Calculated properties

We ran DFT-PBEsol on an anti-NiAs-type niobium mononitride(10-10) slab (5.1 Å thick layer) and found that its mean nearest-neighbour distance is 2.117 Å, its film thickness t from the outermost nuclear positions is 3.788 Å and its smallest interatomic separation is 2.102 Å. We ran PBE0+D3(BJ) on a Sc<sub>3</sub>In<sub>2</sub>N<sub>5</sub>(110) slab [C2/m] (9.1 Å thick layer) and found that its ionization potential (IP) is 4.87 eV. We ran SevenNet-0 (machine-learned potential) on Zn<sub>5</sub>SeTe<sub>4</sub> [R3m] and found that its wavenumber of the lowest-lying optical phonon at the Brillouin zone centre (negative if imaginary) is 27.75 1/cm. When the (100) surface of SrBiO2I [Cmcm] (11.7 Å film) is calculated with HSEsol, the computed band gap is 2.56 eV. When an In<sub>4</sub>AlP<sub>3</sub>As<sub>2</sub>(11-20) slab [R3m] (4.2 Å thick layer) is calculated with DFT-PBE, the E<sub>vac</sub> − E<sub>CBM</sub> is 3.46 eV. When an InAl<sub>2</sub>BP<sub>4</sub>(11-20) slab [P3m1] (3.8 Å thick layer) is calculated with DFT-r2SCAN, the E<sub>vac</sub> − E<sub>CBM</sub> is 3.76 eV. When a CsCl-type NiMn(110) slab (8.1 Å thick layer) is calculated with DFT-PBEsol, the D(E) averaged from about 0.2 eV below to about 0.2 eV above E<sub>F</sub> is 0.647 states/eV per atom, the spin polarisation of the electronic states near the Fermi level is -19.86 % and the maximum local spin moment is 3.664 Bohr magnetons. When the (11-20) surface of HfNbC2 [R-3m] (9.7 Å film) is calculated with DFT-PBE, the γ<sub>surf</sub> is 3.31 J m⁻². When Cs<sub>3</sub>RbGa<sub>4</sub>S<sub>8</sub> [C2] is calculated with DFT-PBE, the V/N is 32.5 A^3/atom. We ran DFT-PBE on a FeSeS(100) slab [Pmn2<sub>1</sub>] (6.9 Å thick layer) (remark: doubtful) and found that its ionization potential (IP) is 4.53 eV. When a ZrPtSi<sub>2</sub>(010) slab [Pmc2<sub>1</sub>] (6.9 Å thick layer) is calculated with DFT-r2SCAN, the electron work function is 3.00 eV. We ran PBE+D3 on a N<sub>O</sub> center (site 3 of 3) in GeSn<sub>3</sub>O<sub>8</sub> [Immm] (1 of 16 replaced) and found that its total spin moment per cell is 1 Bohr magnetons and its maximum local spin moment is 0.859 Bohr magnetons. We ran DFT (LDA) on PtPdSe2S2 [P21/c] and found that its wavenumber of the lowest-lying optical phonon at the Brillouin zone centre (negative if imaginary) is 10.98 1/cm. When Mg<sub>5</sub>In<sub>2</sub> [C2/m] is calculated with DFT (LDA), the D(E) averaged from about 0.4 eV below to about 0.4 eV above E<sub>F</sub> is 0.374 states/eV per atom. When Sn<sub>3</sub>Ge<sub>3</sub>N<sub>8</sub> [Pm] is calculated with revPBE (remark: doubtful: it includes the strain energy of another functional's geometry), the ΔE<sub>f</sub> is 0.36 eV per atom. When a Zn<sub>Cu</sub> center in delafossite copper(I) aluminate [R-3m] (1 of 7 replaced) is calculated with PW91, the computed largest spacing between adjacent energy levels near the Fermi level is 1.112 eV and the computed energy gap between occupied and unoccupied states is 0.000 eV.